Zr3Ru2Cu (space group P4/mmm) / r2SCAN / elastic tensor component C11 292 GPa / elastic tensor component C12 111 GPa / elastic tensor component C13 110 GPa / elastic tensor component C33 241 GPa / elastic tensor component C44 63.0 GPa / elastic tensor component C66 57.3 GPa
Hf5NbC5 (space group C2/m) / r2SCAN / shear modulus 161 GPa / elastic modulus 390 GPa / Poisson's coefficient ν 0.21 / theoretical density 11.9 g/cm3 / bulk modulus −V(∂P/∂V) 227 GPa / universal anisotropy index A^U 0.04
Ca2La3Bi3 (space group P6_3/mcm) / r2SCAN+rVV10 / Bader partial charge averaged over Ca sites 1.28 e / Bader partial charge averaged over La sites 1.10 e / Bader partial charge averaged over Bi sites -1.87 e
Pd4PtBi (space group C2/m) / r2SCAN / minimum Pd–Pd interatomic distance 2.82 Å / distance between the nearest palladium and platinum atoms 2.83 Å / distance between the nearest palladium and bismuth atoms 2.85 Å